c-boron arsenide, As–C defect pair (As<sub>B</sub>–C<sub>As</sub>), net charge -1 e by r2SCAN meta-GGA (remark: such values missed their lab check, which had only other elements; one k-point can split like atoms by about 0.3 eV) -> boron 1s initial-state chemical shift in binding energy, referenced to the perfect lattice and averaged over the 2 atoms in the lower-valued of 2 distinct sets lying 2.1 Å from the centre of the defect -0.34 eV, initial-state ΔE<sub>B</sub>(B 1s) w.r.t. perfect crystal (one atom at r = 2.1 Å from defect center, higher-valued of 2 site types at this r) -0.18 eV, initial-state B 1s core-level shift (CLS) in binding energy vs. pristine bulk, mean over 3 atoms 4.1 Å from the defect centre -0.44 eV, defect-induced change in the 1s binding energy of one boron atom 4.5 Å from the center of the defect (initial-state model, relative to the perfect crystal) -0.43 eV
h-BN [P63/mmc], Mg on B's site next to a vacancy of B, at the measured lattice, charge -2 by r2SCAN meta-GGA (remark: such values missed their lab check, which had only other elements) -> defect-induced change in the 1s binding energy of one boron atom 1.8 Å from the center of the defect (initial-state model, relative to the perfect crystal) -2.57 eV, defect-induced change in the 1s binding energy of one boron atom 2.2 Å from the center of the defect (initial-state model, relative to the perfect crystal) -1.55 eV, defect-induced change in the 1s binding energy of one boron atom 2.4 Å from the center of the defect (initial-state model, relative to the perfect crystal) -1.55 eV, defect-induced change in the 1s binding energy of one boron atom 2.9 Å from the center of the defect (initial-state model, relative to the perfect crystal) -0.49 eV, defect-induced change in the 1s binding energy of one boron atom 3.1 Å from the center of the defect (initial-state model, relative to the perfect crystal) -1.83 eV, boron 1s initial-state core-level shift (CLS) in binding energy with respect to the pristine crystal, for the one atom with the lower value among 2 inequivalent types 3.6 Å from the center of the defect -2.19 eV